DFT results

[r2SCAN meta-GGA] CoRuP4 [P2/m, no. 10]: principal component of the electric field gradient at the cobalt site = -1.56 ×10²¹ V/m², electric field gradient asymmetry η at the cobalt nucleus = 0.85, Co quadrupolar coupling magnitude = 15.8 MHz, maximum cobalt nuclear quadrupole resonance (NQR) frequency = 3.13 MHz, principal component of the electric field gradient at the ruthenium site = 17.2 ×10²¹ V/m², electric field gradient asymmetry η at the ruthenium nucleus = 0.91
[r2SCAN meta-GGA] NbCuGa [I4/mmm, no. 139]: 4p-projected electron count per Ga site in the occupied bands = 2.5, centroid of the occupied Ga 4p PDOS (EF = 0) = -2.99 eV